Calculated properties

Crystal, Symmetry, System, Method, Remark, Result
CaMnSb2, P4/nmm, -, r²SCAN+rVV10, has imaginary modes, most negative phonon frequency -73 1/cm
Ba4OCl6, P63mc, at 300 K, r²SCAN+rVV10, -, 50% thermal conductivity accumulation frequency at 100 nm grain size 35 1/cm; 90% thermal conductivity accumulation frequency at 100 nm grain size 113 1/cm
Ta2V3Si, P6_3/mmc, -, r2SCAN, -, electrical resistivity along the a axis at 300 K 96 uOhm cm; resistivity parallel to c at 300 K 51 uOhm cm
CaSnS2, P2_1/m, -, r²SCAN+rVV10, -, vibrational free energy at 50 K 30 meV/atom; vibrational free energy at 100 K 26 meV/atom; vibrational free energy at 200 K 7 meV/atom; vibrational free energy at 298 K -24 meV/atom; vibrational free energy at 600 K -160 meV/atom; vibrational free energy at 1000 K -400 meV/atom
Bi2SiO5, C2/c, at 300 K, r2SCAN, -, 50% thermal conductivity accumulation frequency at 100 nm grain size 59 1/cm; 90% thermal conductivity accumulation frequency at 100 nm grain size 397 1/cm
PrBi2O4Cl, P4/mmm, negative charge carriers (e⁻), r²SCAN + spin-orbit coupling, -, maximum PF/τ at 300 K 2.5 ×10¹⁰ W/(m K² s); maximum PF/τ at 600 K 7.0 ×10¹⁰ W/(m K² s); maximum PF/τ at 900 K 12 ×10¹⁰ W/(m K² s)
Nb2Se3, P2_1/m, -, r2SCAN, has imaginary modes, most negative phonon frequency -21 1/cm; highest lattice vibrational frequency 315 1/cm
Sr3GeSe4, Pmn21, -, r²SCAN+rVV10 and r²SCAN, signs depend on the cell's orientation, piezoelectric tensor component e15 -2.27 C m⁻²; piezoelectric tensor component e24 0.10 C m⁻²; piezoelectric tensor component e31 -0.16 C m⁻²; piezoelectric tensor component e32 -0.04 C m⁻²; piezoelectric tensor component e33 -0.03 C m⁻²
MgV2O2F6, P1, T = 300 K, r²SCAN+U, -, lattice thermal conductivity 3.4 W m-1 K-1; monoisotopic lattice thermal conductivity 3.4 W m-1 K-1; lattice thermal conductivity κ_L for 100 nm grains 2.7 W m-1 K-1; lattice thermal diffusivity 1.4 mm²/s; volumetric heat capacity at constant volume 2.40 MJ/(m³ K); heat-capacity-weighted anharmonic linewidth (% of frequency) 2.9
hexagonal NiSe, P63/mmc, -, r2SCAN, -, pressure coefficient of the highest-frequency mode 4.0 cm-1/GPa; −∂ln ν/∂ln V for the topmost phonon mode 1.81; lowest mode gamma of vibrations at 50 cm-1 or higher 1.37; bulk modulus of elasticity 95 GPa
La2HfO5, Pnma, electrons, r²SCAN + spin-orbit coupling, -, thermoelectric power (TEP) at 600 K with doping of 1e+18 per cubic centimetre -567 μV K⁻¹; thermoelectric power (TEP) at 600 K with doping of 1e+19 per cubic centimetre -373 μV K⁻¹; thermoelectric power (TEP) at 600 K with doping of 1e+20 per cubic centimetre -204 μV K⁻¹; thermoelectric power (TEP) at 600 K with doping of 1e+21 per cubic centimetre -104 μV K⁻¹
La5V2O12, C2, T = 300 K, r²SCAN+U, -, phonon frequency at which cumulative κ_lat reaches 50% of the total 60 1/cm; phonon frequency at which cumulative κ_lat reaches 90% of the total 212 1/cm